Calculated properties

Q: What does r2SCAN+rVV10 give for the (211) surface of Cu3CdAs4 [I-42m] (remark: perhaps lowered by a distortion)?
A: The surface energy is 0.17 J/m².

Q: What does r2SCAN give for a (211)-oriented surface of Mn1 V1 [Pm3̄m, #221]?
A: The surface energy is 2.45 J/m².

Task: estimate the r2SCAN result for a (310)-oriented surface of Co1 Cr1 Er1 Si2 [Cmme, #67].
Answer: surface energy 1.76 J/m²

Task: estimate the r2SCAN+rVV10 result for a (112)-oriented surface of Mg1 S4 Y2 [I4̄m2, #119].
Answer: surface energy 0.88 J/m²

Task: estimate the r2SCAN+U result for a (001)-oriented surface of Ba1 Cu1 Fe1 O5 Y1 [P4/nmm, #129].
Answer: surface energy 1.09 J/m²

Q: What does r2SCAN give for a (010)-oriented surface of Mn8 Ti5 [Cm, #8]?
A: The surface energy is 2.05 J/m².

Q: What does r2SCAN give for a (103)-oriented surface of In1 V6 Zn1 [P4/mmm, #123]?
A: The surface energy is 2.15 J/m².

Q: What does r2SCAN give for the (10-12) surface of ZrB2P2 [P-6m2]?
A: The surface energy is 0.87 J/m².

Task: estimate the r2SCAN result for a (111)-oriented surface of Au1 Bi1 Ca1 Ce1 O6 [Pm, #6] (remark: may be polar).
Answer: surface energy 0.96 J/m²

Q: What does r2SCAN give for a (001)-oriented surface of B2 C6 Mg1 [P2₁/c, #14]?
A: The surface energy is 0.99 J/m².

Q: What does r2SCAN give for a (100)-oriented surface of As1 O5 V1 [P1, #1] (remark: may be polar)?
A: The surface energy is 0.41 J/m².

Task: estimate the r2SCAN result for a (101̄1)-oriented surface of Fe2 Li2 O9 Os2 [P3̄c1, #165].
Answer: surface energy 1.14 J/m²